Calculated properties

- Al₂B₆Mg(101̄0) slab [P6/mmm], 4.5 Å slab: r²SCAN density of states within about 0.2 eV of the Fermi energy 0.338 states/eV per atom
- A15 Mo3Ge [Pm-3n], In substituting for Mo, 1 in 24: r²SCAN substitution energy 2.79 eV
- Fe₂NiPt [R3̄m]: PBEsol a-axis lattice constant 2.611 Å, c-axis length 25.08 Å, density 12.29 g/cm3, mean nearest-neighbour (NN) spacing 2.514 Å, smallest interatomic separation 2.482 Å
- BrCl₂Rb [R3̄m], tellurium on the bromine site, 1-in-12 replacement: r²SCAN total magnetization of the cell 1 μ_B, largest atomic spin magnetic moment 0.419 μ_B
- AgPd₄Sn [F4̄3m]: r²SCAN ΔE_f -0.06 eV atom⁻¹
- ZrNi4Ag [F-43m], Cu substituting for Ag, 1 in 4: r²SCAN substitution energy -0.11 eV
- MnPt₂Ta(100) slab [I4/mmm], 7.7 Å slab: r²SCAN (remark: doubtful: it includes the strain energy of another functional's geometry) surface energy 2.30 J/m^2
- Cd₂Cs₂Po₂S(010) slab [C2/m], 4.7 Å slab: HISS ionization energy 5.22 eV
- MnIr4 [I4/m]: SevenNet-l3i5 (machine-learned potential) (remark: not the ground state) compression modulus 308 GPa
- Mg4FePt5Pd4 [Cm], middle pair: HSE06 (remark: doubtful: it includes the strain energy of another functional's geometry) energy change ΔE on forming the pair from isolated defects 1.031 eV
- Nb2WMoSi8 [Cmm2], neutral H interstitial, 36-atom cell: r²SCAN maximum change in position of a host atom 0.134 Å
- CaMgO₆Ru₂ [P312]: HSE06 (remark: not the ground state; doubtful) ω_max(Γ) of the simulation cell 704.8 cm^-1, formation energy referenced to the P6322 phases of CaRuO₃ and MgRuO₃ -73.43 meV atom⁻¹